Calculated properties

crystal; symmetry; system; functional; result
HfZrS₆; Pm; temperature: 300 K; r²SCAN+rVV10; "3rd-order/2nd-order force ratio in percent for thermal displacements with classical statistics 16; Γ_4ph as a percentage of Γ_total for heat-carrying phonons 9; tunnelling contribution as a percentage of thermal conductivity 1"
Cu3Au-type VPt₃; -; temperature: 600 K; r2SCAN; "3rd-order/2nd-order force ratio in percent for thermal displacements with classical statistics 23; Γ_4ph as a percentage of Γ_total for heat-carrying phonons 13; tunnelling contribution as a percentage of thermal conductivity 5"
SrHf(BO₃)₂; R3̄; temperature: 300 K; r2SCAN; "3rd-order/2nd-order force ratio in percent for thermal displacements with classical statistics 14; Γ_4ph as a percentage of Γ_total for heat-carrying phonons 8; tunnelling contribution as a percentage of thermal conductivity 5"
TaIr₇; Fm3̄m; temperature: 600 K; r2SCAN; "3rd-order/2nd-order force ratio in percent for thermal displacements with classical statistics 19; Γ_4ph as a percentage of Γ_total for heat-carrying phonons 38"
AgHf₂TeO₈; Cmmm; temperature: 600 K; r2SCAN; "3rd-order/2nd-order force ratio in percent for thermal displacements with classical statistics 19; Γ_4ph as a percentage of Γ_total for heat-carrying phonons 10; tunnelling contribution as a percentage of thermal conductivity 9"
MnAl₂AsO₈; Cmmm; temperature: 600 K; r²SCAN+U; "3rd-order/2nd-order force ratio in percent for thermal displacements with classical statistics 19; Γ_4ph as a percentage of Γ_total for heat-carrying phonons 6; tunnelling contribution as a percentage of thermal conductivity 5"
Nb₂Co₂GaSb; I4̄2d; temperature: 600 K; r2SCAN; "3rd-order/2nd-order force ratio in percent for thermal displacements with classical statistics 16; Γ_4ph as a percentage of Γ_total for heat-carrying phonons 7; tunnelling contribution as a percentage of thermal conductivity 5"
Ca₂RhTiO₆; P2₁/c; temperature: 300 K; r2SCAN; "3rd-order/2nd-order force ratio in percent for thermal displacements with classical statistics 16; Γ_4ph as a percentage of Γ_total for heat-carrying phonons 7; tunnelling contribution as a percentage of thermal conductivity 10"